Computed values

## reaction Ni(iPr-dad)2(g) + SiH3CH3(g) → NiSi(s) + 11/3 CH3CCH(g) + 2 CH3CN(g) + 2 HCN(g) + 23/3 H2(g), iPr-dad: 1,4-diisopropyl-1,4-diazabutadiene
ωB97M(2) with measured sublimation enthalpies and rev-vdW-DF2's formation energy of the solid results
remark: the same calculation in ωB97M-V missed its lab check
reaction enthalpy at 298 K: 11.11 eV